Calculated properties

| Crystal | Space group | Case | Method | Remark | Result | experimental value |
|---|---|---|---|---|---|---|
| orthorhombic Mg2Ni4AsP3 | Amm2 | strained +3.6% in shear between [100] and [001] | v2-sregTM | - | mean density of states in a window of roughly ±0.2 eV centred on EF 0.436 states/eV per atom | - |
| tetragonal Ti2InSb3 | P-4m2 | - | LAK | - | mean density of states in a window of roughly ±0.2 eV centred on EF 0.533 states/eV per atom | - |
| MgAg3B | P63/mmc | - | PBEsol | - | mean density of states in a window of roughly ±0.2 eV centred on EF 0.165 states/eV per atom; polycrystalline shear modulus in the Voigt-Reuss-Hill approximation 45.82 GPa; Young's modulus E in the Hill approximation 120.7 GPa; elastic constant C11 164.2 GPa; elastic constant C12 78.51 GPa; elastic constant C13 90.04 GPa | - |
| hexagonal HoCo3B2 | P6/mmm | - | HSE06 | doubtful: the cells may be in different spin or electronic states, so their differences needn't come from the stated change | mean density of states in a window of roughly ±0.2 eV centred on EF 0.690 states/eV per atom; spin polarization near EF -73.42 %; max. atomic spin moment ms 3.714 Bohr magnetons | HoCo3B2 (phase not stated): ordered moment 5.08 μB (for Ho, 4.5 K, neutron diffraction) |
| tetragonal Hf3CO2 | I4/mmm | lattice parameters set to Hf3CN2 values | r2SCAN | - | mean density of states in a window of roughly ±0.2 eV centred on EF 0.334 states/eV per atom; directionally averaged bare plasma frequency 6.677 eV; free-carrier plasma energy in the ab plane 7.671 eV; ωp ∥ c 4.004 eV; ρ0λ averaged over transport directions 9.230 10⁻¹⁶ Ω m²; basal-plane resistivity scaling figure of merit (ρ0λ) 7.403 10⁻¹⁶ Ω m² | - |
| ZrTa3Si2 | Fmm2 | - | r2SCAN | - | mean density of states in a window of roughly ±0.2 eV centred on EF 0.554 states/eV per atom; ρ0λ averaged over transport directions 14.59 10⁻¹⁶ Ω m² | - |
| orthorhombic Ag2In | Cmcm | (001) biaxial strain, ε∥ = +1.5%, ε⊥ = 0 | r2SCAN | - | mean density of states in a window of roughly ±0.2 eV centred on EF 0.264 states/eV per atom; strain-induced change in total energy 4.435 meV atom⁻¹; direction-averaged in-plane stress σip (positive for tension) 2.378 GPa | - |
| orthorhombic TiTaPtAl5 | Pmm2 | - | r2SCAN | - | mean density of states in a window of roughly ±0.2 eV centred on EF 0.458 states/eV per atom | - |
| Ca2AuGa3 | Cm | - | r2SCAN | - | mean density of states in a window of roughly ±0.2 eV centred on EF 0.394 states/eV per atom; directionally averaged bare plasma frequency 4.015 eV; ρ0λ averaged over transport directions 19.43 10⁻¹⁶ Ω m² | - |
| Ni2AuCu | P4/mmm | - | LDA | - | mean density of states in a window of roughly ±0.2 eV centred on EF 1.240 states/eV per atom; average electron speed at the Fermi level 2.608 10⁵ m/s; spin polarization near EF -47.84 %; max. atomic spin moment ms 0.330 Bohr magnetons | - |
| rhombohedral V3Mo2 | R-3m | [0001] axis strained uniaxially by -0.75% | PBEsol | - | mean density of states in a window of roughly ±0.2 eV centred on EF 0.892 states/eV per atom; strain-induced change in total energy 0.431 meV atom⁻¹; σ_uniaxial (tensile > 0) -0.910 GPa | - |
| orthorhombic PdAg | Pmmn | - | LDA | - | mean density of states in a window of roughly ±0.2 eV centred on EF 0.597 states/eV per atom | - |
| CrReNi8 | P4/m | - | LDA | - | mean density of states in a window of roughly ±0.2 eV centred on EF 0.999 states/eV per atom | - |
| η-AuSn4 | Ccce | - | OFR2 | - | mean density of states in a window of roughly ±0.2 eV centred on EF 0.422 states/eV per atom | - |
| Ti3Se | Cmcm | - | r2SCAN+rVV10 | - | mean density of states in a window of roughly ±0.2 eV centred on EF 0.688 states/eV per atom | - |
| trigonal CaScAu2Ga2 | P-3m1 | at a pressure of 8 GPa | PBEsol | - | mean density of states in a window of roughly ±0.2 eV centred on EF 0.374 states/eV per atom | - |